{"compound": "α-quartz SiO2", "system": "Be replacing Si (Be_Si), charge -2, atom: Si with 4 O at 1.56 to 1.65 Å, 3.0 Å from the defect", "method": "HSE06 ΔSCF on r2SCAN geometries", "remark": "such values missed their lab check; the frozen core may make Si's shifts 10 to 20% too large", "core-level Si 2p binding-energy shift (relative to the perfect crystal) [eV]": -2.63}
{"compound": "wurtzite GaN", "space_group": "P6_3mc, No. 186", "system": "Ga on the N site (Ga_N), spin-1/2 center with charge -1, near-Cs symmetry", "method": "HSE06", "net spin on all the Ga atoms [electrons]": 0.68, "net spin on all the N atoms [electrons]": 0.33}